DFT results

compound	space group	method	calculated G0W0+SOC direct band gap [eV]	calculated G₀W₀+SOC gap difference E$_{g}$(direct) − E$_{g}$(fundamental) [eV]
rhombohedral perovskite potassium niobate	-	G0W0 from r2SCAN (with r2SCAN's spin-orbit coupling added)	4.87	0.93
Ba$_{2}$Bi$_{2}$O$_{2}$S$_{3}$	C2/m	G0W0 from r2SCAN (with r2SCAN's spin-orbit coupling added)	2.26	0.07
AuAlO$_{2}$	R-3m	G0W0 from r2SCAN (with r2SCAN's spin-orbit coupling added)	2.50	0.79
CsNaO	Pmn21	G0W0 from r2SCAN (with r2SCAN's spin-orbit coupling added)	3.46	0.06